CoMn2Ge [F-43m, no. 216] | r2SCAN+rVV10 (remark: doubtful: the run may have ended in a false, metastable or unconverged electronic or spin state) | DOS within ~0.4 eV of EF 0.602 states/eV per atom | spin polarisation in the vicinity of the Fermi level -38.24 % | largest single-site spin moment (m_max) 3.830 Bohr magnetons
CuGeAsS [R3m, no. 160], P_{As} defect, 25% P | HSE | DOS within ~0.4 eV of EF 0.022 states/eV per atom
ordered Ba0.25Ca0.75Pd2 [P3m1, no. 156], neutral N_{i} defect, 36-atom cell | HSE | DOS within ~0.4 eV of EF 0.258 states/eV per atom
Ru2ScP2 [I4/mmm, no. 139], neutral V_{Sc} defect, 25-atom cell | HSE | DOS within ~0.4 eV of EF 0.281 states/eV per atom
ZrHf5C3N3 [Amm2, no. 38] | SCAN | DOS within ~0.4 eV of EF 0.210 states/eV per atom
Zn6AgCuMg [Cm, no. 8] | GGA-PBEsol | DOS within ~0.4 eV of EF 0.277 states/eV per atom | ω_max(Γ) of the simulation cell 269.9 1/cm
La4Ni3Sb8 [Fmm2], Cd substituting for Sb (site 3 of 3), 1 in 16 | HSE | DOS within ~0.4 eV of EF 0.394 states/eV per atom
Zn6NiMn [P4/mmm, no. 123] | r²SCAN | DOS within ~0.4 eV of EF 0.318 states/eV per atom | spin polarisation in the vicinity of the Fermi level -8.85 % | largest single-site spin moment (m_max) 3.425 Bohr magnetons
RuTi2HfO8 [Pmmm, no. 47], Zr_{Ti} defect (site 2 of 2), 1 in 6 | r2SCAN+rVV10 (remark: not the ground state) | DOS within ~0.4 eV of EF 0.121 states/eV per atom | spin polarisation in the vicinity of the Fermi level -97.15 % | total magnetization of the cell 6 Bohr magnetons | largest single-site spin moment (m_max) 1.268 Bohr magnetons
Ir5Ru7 [P3m1, no. 156], Ni_{Ru} defect (site 3 of 7), 14.3% Ni | r²SCAN | DOS within ~0.4 eV of EF 0.941 states/eV per atom
GaPt12Y3 [P4/mmm, no. 123], neutral V_{Pt} defect (site 1 of 5), 32-atom cell | GGA-PBEsol | DOS within ~0.4 eV of EF 0.597 states/eV per atom
InZr2ScN [P4/mmm, no. 123] | r2SCAN+rVV10 | DOS within ~0.4 eV of EF 0.626 states/eV per atom